HSE06 hybrid DFT predicts that a Ga vacancy near the SiO2/GaN interface, polar faces (3.9 Å into the GaN from interface 2, the N face, (000-1), of GaN against SiO2, at a site bonded to 4 N) (remark: one site in one model; this method missed its lab check) has an optical (vertical) defect level for charge -1 → -2, referenced to the valence band edge of GaN of 2.42 eV, a structural relaxation energy after vertical charging, q = -1 to q = -2 of 0.65 eV, an optical (vertical) defect level for charge -2 → -1, referenced to the valence band edge of GaN of 1.20 eV, a structural relaxation energy after vertical charging, q = -2 to q = -1 of 0.57 eV and a mass-weighted distortion ΔQ (-1/-2) of 1.9 amu^½ Å.
HSE06 hybrid DFT predicts that an Al vacancy near the pseudomorphic Al0.5Ga0.5N/GaN(0001) interface (1.6 Å into the Al0.5Ga0.5N from interface 1, the Ga face, (0001), of GaN against Al0.5Ga0.5N, at a site bonded to 4 N) (remark: one site in one model; this method missed its lab check; includes rebonding) has an optical (vertical) defect level for charge -2 → -3, referenced to the valence band edge of GaN of 2.91 eV, a structural relaxation energy after vertical charging, q = -2 to q = -3 of 0.79 eV, an optical (vertical) defect level for charge -3 → -2, referenced to the valence band edge of GaN of 1.53 eV, a structural relaxation energy after vertical charging, q = -3 to q = -2 of 0.59 eV and a mass-weighted distortion ΔQ (-2/-3) of 2.4 amu^½ Å.
HSE06 hybrid DFT predicts that V_N defect in the interface region of Si3N4 on GaN(1-100) (2.5 Å into the amorphous Si3N4 from interface 2, at a site bonded to 3 Si) (remark: one site in one model; this method missed its lab check) has an optical (vertical) defect level for charge +1 → 0, referenced to the valence band edge of GaN of 3.79 eV, a structural relaxation energy after vertical charging, q = +1 to q = 0 of 0.70 eV, an optical (vertical) defect level for charge 0 → +1, referenced to the valence band edge of GaN of 2.35 eV, a structural relaxation energy after vertical charging, q = 0 to q = +1 of 0.74 eV and a mass-weighted distortion ΔQ (+1/0) of 2.0 amu^½ Å.
HSE06 hybrid DFT gives O_i near the Al2O3/GaN(0001) interface (2.2 Å into the GaN from interface 1, the Ga face, (0001), of GaN against Al2O3, bonded to 4 Ga at charge +2, bonded to 3 Ga at charge -2) (remark: one site in one model; a metastable level; not converged with the cell's size; this method missed its lab check; includes rebonding) an optical (vertical) defect level for charge -1 → -2, referenced to the valence band edge of GaN of 4.06 eV, a structural relaxation energy after vertical charging, q = -1 to q = -2 of 2.14 eV, an optical (vertical) defect level for charge -2 → -1, referenced to the valence band edge of GaN of 0.72 eV, a structural relaxation energy after vertical charging, q = -2 to q = -1 of 1.21 eV and a mass-weighted distortion ΔQ (-1/-2) of 6.5 amu^½ Å.